1. KInF4 (I-4m2): PET-MAD-S 1.6 (machine-learned potential) lowest zone-center optical phonon frequency (negative if imaginary) -143.7 cm-1
2. RuSi$_{2}$ (Fm$\bar{3}$m): DFT-PBE lowest zone-center optical phonon frequency (negative if imaginary) 233.2 cm-1